RPBE//rev-vdW-DF2 run on surface dissociation step AlHCl* + * → AlH* + Cl* on Al/Ni-terminated NiAl(110) (remark: this method puts whole depositions too far uphill) finished: reaction energy (each species adsorbed separately) = 0.85 eV
scalar-relativistic CCSD(T) run on isolated system of one neutral carbon atom and one neutral nitrogen atom, lowest electronic state found, head-on collision, by centre-of-mass energy (remark: not checked against measurements) finished: distance of closest approach (at 1000 eV) = 0.2046 Å, distance of closest approach (at 3000 eV) = 0.1088 Å
transition-state theory on HSE06-D3(BJ)//r2SCAN+rVV10 run on amorphous Al2O3 film surface with an areal OH density of 7.2/nm², tricarbonyl(cycloheptatriene)molybdenum adsorbed on a full inhibitor layer of bis(dimethylamino)dimethylsilane (bound by SiMe2(NMe2)2 + H* → SiC4H12N* + C2H7N; 1.8 per nm²), 1.11 nm² cell, gas at 10 Pa (remark: not checked against measurements; one patch of a glass that a learned potential made; the slab has a lower form; with estimated vibrations) finished: log10 of the equilibrium fractional coverage by the intact molecule, ignoring reactions (250 °C) = -8.0
rev-vdW-DF2 with spin-orbit coupling run on bilayer of WSSe (Se-W-S from the bottom) on WSSe (S-W-Se from the bottom) midway between AbA BcB and AbA CaC stacking, sites lettered from the bottom, anions in capitals, doped by two symmetric gates, carriers at 300 K, atoms held fixed (remark: not checked against measurements) finished: electronic free energy relative to AbA BcB stacking with 3×10¹³ holes per cm² = 14.49 meV per unit cell, electronic free energy relative to AbA BcB stacking with 1×10¹³ holes per cm² = 14.52 meV per unit cell, electronic free energy relative to AbA BcB stacking with 0.3×10¹³ holes per cm² = 14.51 meV per unit cell, electronic free energy relative to AbA BcB stacking with no carriers = 14.51 meV per unit cell, electronic free energy relative to AbA BcB stacking with 0.3×10¹³ electrons per cm² = 14.50 meV per unit cell, electronic free energy relative to AbA BcB stacking with 1×10¹³ electrons per cm² = 14.47 meV per unit cell
scalar-relativistic r2SCAN run on an isolated pair of neutral Cd and Lu atoms, lowest electronic state found finished: energy of the next electron configuration found above the lowest (1.6 Å apart) = 0.54 eV, energy of the next electron configuration found above the lowest (1.8 Å apart) = 0.38 eV, energy of the next electron configuration found above the lowest (2 Å apart) = 0.11 eV, energy of the next electron configuration found above the lowest (2.2 Å apart) = 0.13 eV, energy of the next electron configuration found above the lowest (2.4 Å apart) = 0.37 eV, energy of the next electron configuration found above the lowest (2.6 Å apart) = 0.53 eV
scalar-relativistic LDA run on an isolated pair of neutral Al and Zn atoms, lowest electronic state found, relative to the separate atoms (remark: not checked against measurements) finished: interaction energy (0.5 Å apart) = 763.8 eV, interaction energy (0.6 Å apart) = 445.4 eV, interaction energy (0.7 Å apart) = 266.4 eV, interaction energy (0.8 Å apart) = 156.2 eV, interaction energy (0.9 Å apart) = 93.71 eV, interaction energy (1 Å apart) = 58.43 eV
optB88-vdW//rev-vdW-DF2 run on SiF2 adsorbed on NiSi(111) exposing both Ni and Si atoms (remark: the same calculation in rev-vdW-DF2 missed its lab check on binding energies; some starts fell apart, so it may be short-lived) finished: harmonic free energy of adsorption at 10 Pa (200 °C) = -0.78 eV, harmonic free energy of adsorption at 10 Pa (300 °C) = -0.52 eV, harmonic free energy of adsorption at 10 Pa (400 °C) = -0.27 eV
DFT-PBEsol run on amorphous SiO2 surface model (OH coverage = 4.1 nm⁻²), band of the Si-O stretch of OH bonded to Si (mixed with the bend of OH bonded to Si; motion of the slab's own bonds; the higher in wavenumber of 2 such; one mode per cell) at the reacting site after the step O-H* + SiH3(NiPr2) → O-SiH3* + HNiPr2, 1.5 nm² cell (remark: one small patch, and a learned potential made the glass; the product may have lower forms) finished: mean length of the stretching bonds = 1.599 Å
DFT-PBEsol run on wurtzite AlN with B on 25% of the cation sites, with the dopants filling whole columns along c, stress-free, Al36B12N48 cell, uniform polarization reversal through the layered hexagonal structure finished: spontaneous polarization (half the charge switched along c) = 144.3 μC/cm²
ωB97M-V/SMD//B3LYP-D4 run on the aqueous oxidation of the Si-Si bond of SiH3-SiH3 (a cluster model of silicon) by H2O2 with HCl, 3 further explicit waters, etchant at 1 mol/L, its parts already together, one-step oxidation (remark: this method missed its lab check) finished: Gibbs energy barrier at 25 °C (largest rise from the reactants or any minimum reached first) = 141.4 kJ/mol, log10 of the Eyring rate per bond in s⁻¹ (25 °C, 1 mol/L of preassociated etchant) = -12.0
r2SCAN+rVV10 run on In-alloyed AlN in the layered hexagonal phase (layers held flat, 16.7% In on cation sites, ordered in full columns along c), stress-free, Al40In8N48 cell finished: mean Bader charge of Al = 2.52 e, mean Bader charge of In = 1.67 e, mean Bader charge of N = -2.38 e
LC-ωPBE-D3(BJ)/SMD//B3LYP-D4 run on splitting of Si(OSiH3)F2-OSiH3 (model cluster for SiO2) at its Si–O bond by the OH⁻ anion together with the N(CH3)4⁺ cation in aqueous medium, 3 further explicit waters, etchant at 1 mol/L, its parts already together, associative path (remark: this method missed its lab check; the change with temperature is unreliable) finished: log10 of the Eyring rate per bond in s⁻¹ (80 °C, 1 mol/L of preassociated etchant) = 2.8
transition-state theory on ωB97M-V//r2SCAN+rVV10 run on (0001) face of 4H-SiC with a single hydrogen atom on every outermost silicon, reaction Si-H* + RuCp2 → Si-Ru(C5H5)* + CpH (RuCp2 = bis(cyclopentadienyl)ruthenium), 0.98 nm² cell, gas at 10 Pa (remark: r2SCAN+rVV10 missed its lab check on sticking probabilities; a higher saddle may lie on the way; on the hexagonally stacked one of this polytype's two terraces) finished: Arrhenius activation energy of the reaction from the adsorbed state (250 °C) = 3.45 eV, log10 of the rate constant of the reaction from the adsorbed state in s⁻¹ (250 °C) = -20.2, log10 of the reverse rate constant in s⁻¹ (250 °C) = 7.2, log10 of the reaction probability per collision (250 °C) = -32.4
transition-state theory on r2SCAN+rVV10 run on amorphous TiO2 film surface with an areal OH density of 4.1/nm², tetrakis(dimethylamido)hafnium adsorbed on a full inhibitor layer of pyridine (bound by pyridine + H* → C5H6N*; 1.4 per nm²), 1.46 nm² cell (remark: not checked against measurements; one patch of a glass that a learned potential made; the reference layer relaxed to a lower form; with estimated vibrations) finished: Arrhenius activation energy of molecular desorption (250 °C) = 1.80 eV, log10 of the prefactor of molecular desorption in s⁻¹ (250 °C) = 23.0, log10 of the rate constant of molecular desorption in s⁻¹ (150 °C) = 1.6, log10 of the rate constant of molecular desorption in s⁻¹ (250 °C) = 5.7, log10 of the rate constant of molecular desorption in s⁻¹ (350 °C) = 8.4
DFT-r2SCAN run on vacancy formed by removing one surface Al atom from Al-terminated I4/mmm Al4Ca(112), ideal cut, lowest-energy termination (remark: not checked against measurements; uses lower magnetic states in which it wasn't relaxed) finished: Vineyard attempt frequency (along [-110]) = 81 THz, magnitude of the saddle's imaginary frequency (along [-110]) = 3.0 THz
RPBE run on Si substituting for Cu at the coincidence interface of Al-terminated θ-CuAl2(001) with O-terminated α-quartz SiO2(0001), one solute atom per 1.08 nm², matched at 3:5 surface cells, rotated by 15°, SiO2 strained by 3.5% and -0.4% (remark: not checked against measurements; an idealized interface, with no sites tried inside the SiO2; the partner has distorted) finished: segregation energy from a substitutional site in bulk CuAl2 (negative if bound) (most stable site) = -0.18 eV
r2SCAN+rVV10 run on BSG dielectric containing four boron atoms per 15 silicon atoms (represented by Si30B8O72), reaction Si-O + H2O → Si-OH + H-O of one molecule with one Si-O bond, at one 1.63 Å bond picked as typical, with the attacked Si bonded to 4 O, and the leaving O to 2 Si at an angle of 124° to the bond, with the molecule beside it, before it reacts (remark: the glass is a bond-switching model) finished: Bader charge of the attacked Si = 3.25 e, Bader charge of the leaving O = -1.63 e, Bader charge of the molecule's O = -1.25 e, Bader charge of the transferred H = 0.63 e
r2SCAN-D4//ωB97X-D3(BJ) run on the gas-phase dissociative ionization e⁻ + Ti(iPr)(OMe)3 → Ti(iPr)(OMe)2⁺ (rearranged) + OCH3 + 2 e⁻ (remark: not checked against measurements) finished: thermochemical threshold energy at 0 K = 10.28 eV
HSE06 on r2SCAN geometries run on amorphous InGaZnO4 of low density (5.53 g/cm³), O atom (bonded to 3 Ga; 2.71 Å from the defect) at an O vacancy holding one H (charge -1; as H on metal; the missing O was bonded to 1 In, 1 Ga and 1 Zn; nearest metals Ga at 1.8 Å, Zn at 1.9 Å, In at 2.6 Å, Ga at 2.8 Å and Ga at 3.4 Å) (remark: such values missed their lab check; a learned potential made the glass; metals trap two of the electrons, and in HSE06 such forms are almost never as stable as charge +1) finished: quadrupole coupling C_Q of ¹⁷O = 5.21 MHz
r2SCAN+rVV10 run on gaseous trimethylbismuth (BiMe3), Bi atom (bonded to 3 C), isolated molecule finished: bond length Bi-C = 2.26 Å
rev-vdW-DF2 run on reaction MoH(NH2)Cp2* → MoHCp2* + NH2* on Mo/N-terminated β-Mo2N(001) (remark: this method missed its lab check) finished: activation barrier from the adsorbed reactant = 0.62 eV
r2SCAN+rVV10//rev-vdW-DF2 run on the reaction Ta(NH2)Cl4* → Ta(NH)Cl4* + H* on N-terminated ε-TaN(10-11) (remark: the same calculation in rev-vdW-DF2 missed its lab check; a bond is so stretched that an adsorbate may be little more than its pieces; a lower path, on which other bonds change too, may exist; the barrier may be far too high, as the path may not begin at the reactant's lowest pose) finished: activation barrier from the adsorbed reactant = 1.50 eV
DFT-r2SCAN run on a-InZnO (In:Zn = 5:1), Zn atom (bonded to 5 O; 2.87 Å from the defect) at an O vacancy holding one H (charge +1; as H on metal; the missing O was bonded to 4 In; nearest metals In at 2.2 Å, In at 2.3 Å, In at 2.5 Å, In at 2.7 Å and Zn at 2.9 Å) (remark: not checked against measurements; a learned potential made the glass; without the cell's charged background, about 0.2 eV higher per unit of positive charge; with the core hole its sign may differ) finished: initial-state Zn 1s binding-energy shift (relative to its element's mean in the defect-free film) = 0.24 eV, initial-state Zn 1s binding-energy shift (relative to the same atom without the defect) = 0.04 eV
r2SCAN+rVV10 run on wurtzite AlN with 16.7% Li and 16.7% Ta on the cation sublattice, stress-free, one quasi-random Al32Li8Ta8N48 cell, single domain finished: clamped-ion elastic constant C33 = 407 GPa